First-principles data

## isolated neutral As–Nb atom pair, most stable electronic state found
scalar-relativistic r²SCAN results
highest occupied orbital energy (0.7 Å apart): -4.72 eV
highest occupied orbital energy (0.8 Å apart): -4.27 eV
highest occupied orbital energy (0.9 Å apart): -3.68 eV
highest occupied orbital energy (1 Å apart): -3.10 eV
highest occupied orbital energy (1.1 Å apart): -3.72 eV
highest occupied orbital energy (1.2 Å apart): -3.03 eV